| Compound | Symmetry | Case | Functional | Atomic volume [A^3/atom] |
|---|---|---|---|---|
| LaAl2Si2 | P-3m1 | +2% biaxial strain in the (0001) plane | r2SCAN+rVV10 | 22.1 |